a mean-field microkinetic model on rev-vdW-DF2 (worse than guessing on published processes) predicts that thermal ALD of Cu on Cu(111) from Cu(hfac)(cod), then AlH3(N(CH3)3) (doses: 10 Pa for 2 s then 100 Pa for 10 s, with 5 s purges, cod: 1,5-cyclooctadiene, hfac: hexafluoroacetylacetonate) (remark: this model missed its lab check; the precursor already loosens a ligand as it lands; the model has no sink for the precursor's carbon, so any that stays limits growth; the cycles deposit an excess of the co-reactant's metal, off the film's composition, with solid C favoured; the co-reactant alone keeps depositing its own metal) has a net Cu growth per cycle (100 °C) of 5.5 atoms/nm² and a net Cu growth per cycle (200 °C) of 6.9 atoms/nm².